r2SCAN predicts that Sc substituting for Sr (4-fold site) in Sr9CaSi6 (C2/m) (1 in 18) has a lattice parameter a of 11.17 Å, a cell parameter along the b axis of 15.99 Å, a unit-cell parameter c of 7.893 Å, a mean dopant–neighbour distance over the 4 closest atoms of 3.038 Å and an atomic volume change ΔΩ/Ω_0 of -2.288 %.
SevenNet-0 (machine-learned potential) predicts that SnZrTi2Pb4O12 (Fmm2, orthorhombic) has a highest Γ-point phonon frequency of the simulation cell of 789.4 cm-1.
BEEF-vdW gives Hf2ScBa3O9 (P-3m1, trigonal) a N(E) within ~0.4 eV of E_F of 0.617 states/eV per atom.
r2SCAN gives the neutral point defect Vac_As (site 2 of 3) in Pt3RuLa2As4 (P-4m2, tetragonal) (30-atom cell, chemical potentials of the pure elements) a ΔE_f of 0.71 eV.
EV93 predicts that the (100) surface plane of BiAlSr2O6 (I4/m, tetragonal) (slab thickness = 8.3 Å) has an electron affinity χ of 4.60 eV.
HSEsol+SOC predicts that CaSb (P6_3/mmc, hexagonal) has a calculated band gap of 0.00 eV.
BEEF-vdW gives Cu4In5Sn3 (I-42m) (remark: doubtful: it includes the strain energy of another functional's geometry) an E_form of 0.04 eV atom⁻¹.
r2SCAN predicts that the point defect Te_Br in Ba2P7Br (P2_1/m, monoclinic) (1/4 substitution) has a calculated maximum gap around the Fermi energy of 1.591 eV and a calculated electronic gap between occupied and empty levels of 0.000 eV.
vdW-DF-cx gives the (11-20) surface plane of palladium monotelluride (R3m, rhombohedral) (slab thickness = 22.1 Å) (remark: doubtful: it includes the strain energy of another functional's geometry) a specific surface energy of 0.70 J m⁻².
PET-OMAD-S (machine-learned potential) predicts that the (110) surface plane of In3P2Sb (Cmc2_1, orthorhombic) (slab thickness = 12.7 Å) has a specific surface energy of 0.48 J m⁻².
mTASK gives the point defect Pb_Ga (site 1 of 2) in ordered In0.2Ga0.4Al0.4Sb (Cm, monoclinic) (1/6 substitution) a calculated maximum gap around the Fermi energy of 0.707 eV and a calculated electronic gap between occupied and empty levels of 0.000 eV.
rMS-RPBEl predicts that the (100) surface of Hf2ZrC3 (I4/mmm) (9.8 Å film) has a N(E) within ~0.2 eV of E_F of 0.262 states/eV per atom.
vdW-DF-cx predicts that the point defect Pb_Sn (site 2 of 3) in Sn3GaLa4 (Pmm2, orthorhombic) (1/12 substitution) (remark: doubtful: it includes the strain energy of another functional's geometry) has a substitution energy E_sub of 0.54 eV.
r2SCAN gives the point defect Sb_Ta (site 1 of 2) in ordered TaW0.5Mo0.5S4 (P3m1, trigonal) (1/6 substitution) a N(E) within ~0.4 eV of E_F of 0.289 states/eV per atom.
r2SCAN predicts that the (010) surface of Sr2Ag (C2/m) (8.6 Å film) has a specific surface energy of 0.53 J m⁻².
PBEsol gives the point defect Fe_Mn in Al4Pd3Mn (P4/mmm, tetragonal) (1/4 substitution) a N(E) within ~0.4 eV of E_F of 0.482 states/eV per atom, a spin polarisation of the electronic states near the Fermi level of -25.09 %, a total spin magnetic moment of the cell of 3.829 μ_B and a largest single-site spin moment (m_max) of 1.631 μ_B.
r2SCAN predicts that the point defect In_Sn (site 1 of 2) in Sn6Rh4La (I-42m, tetragonal) (1/18 substitution) has a lattice parameter a of 7.016 Å, a unit-cell parameter c of 9.638 Å, a mean dopant–neighbour distance over the 4 closest atoms of 2.723 Å and an atomic volume change ΔΩ/Ω_0 of -0.052 %.
PBEsol gives a neutral Y vacancy in YRh2NiSi2 (Imma) (36-atom cell, from the pure elements) a ΔE_f of 3.83 eV.
r2SCAN gives Zn4AgBa2Ge3 (P-4m2, tetragonal) a lattice parameter a of 4.537 Å and a unit-cell parameter c of 10.59 Å.
r2SCAN+rVV10+SOC predicts that a neutral Mo vacancy (next to 1 Mo and 11 Pd) in Mo3Pd13 (Amm2) (32-atom cell) has a N(E) within ~0.4 eV of E_F of 0.931 states/eV per atom.
PET-MAD-S 1.6 (machine-learned potential) predicts that the neutral point defect Al_Ti (15-fold site) in AlTi3O (Cmcm, orthorhombic) (30-atom cell, chemical potentials of the pure elements) has a ΔE_f of 1.18 eV.
vdW-DF-cx gives the (100) surface plane of RhIrLaAs2 (P4/nmm, tetragonal) (slab thickness = 8.6 Å) (remark: doubtful: it includes the strain energy of another functional's geometry) a specific surface energy of 1.31 J m⁻².
HSE06 predicts that ordered Sc0.375Ga0.625N (I-4m2, tetragonal) has an atomic volume of 12.5 Å³ per atom.
r2SCAN+SOC predicts that a neutral Bi vacancy in Zr10Ga3Bi3 (P-62m) (32-atom cell, from the pure elements) (remark: doubtful: it includes the strain energy of another functional's geometry) has a ΔE_f of 3.21 eV.
sX-LDA gives ordered Mg0.25Cd0.5Hg0.25Te (P3m1, trigonal) a calculated maximum gap around the Fermi energy of 0.908 eV and a calculated electronic gap between occupied and empty levels of 0.908 eV.
PBEsol gives the neutral point defect Pd_Pt in PdPtSc2 (Fm-3m, cubic) (32-atom simulation cell) a N(E) within ~0.4 eV of E_F of 0.678 states/eV per atom.
HSE06 predicts that the (010) surface plane of In3Mg2Ca3 (Immm, orthorhombic) (slab thickness = 7.4 Å) (remark: doubtful) has a N(E) within ~0.2 eV of E_F of 0.666 states/eV per atom.
LDA predicts that the (110) surface of Mg5ZnO6 (P-4m2) (7.9 Å film) has an ionization potential (IP) of 5.18 eV.
LDA predicts that Zr2HfSeSTe4 (Cm, monoclinic) has a N(E) within ~0.4 eV of E_F of 0.287 states/eV per atom.
SG4 gives the (10-10) surface of TaRu5 (P-62m) (16.4 Å film) (remark: doubtful: it includes the strain energy of another functional's geometry) a specific surface energy of 3.42 J m⁻².
PBEsol gives the neutral point defect Vac_La (next to 10 Mg and 3 Pt) in CuPtLa2Mg4 (Amm2, orthorhombic) (32-atom cell, chemical potentials of the pure elements) a ΔE_f of 2.49 eV.
HISS gives Nb5Mn (P4/mmm) a N(E) within ~0.2 eV of E_F of 0.779 states/eV per atom.